{"formula": "H2 as a molecular interstitial in an amorphous InGaZnO4 model obtained by cooling at 270 K ps⁻¹", "case": "mean over sites beside voids", "xc": "HSE06 (relaxed in HSE06) + transition-state theory with r²SCAN prefactors", "remark": "a learned potential made the glass; not checked against measurements", "log10 of the per-second rate, lowest barrier, for H2 → metal-site H + hydroxyl at charge 0 and 100 °C": 6.3, "log10 of the per-second rate, lowest barrier, for H2 → metal-site H + hydroxyl at charge 0 and 250 °C": 7.9, "log10 of the per-second rate, lowest barrier, for H2 → metal-site H + hydroxyl at charge 0 and 400 °C": 8.7}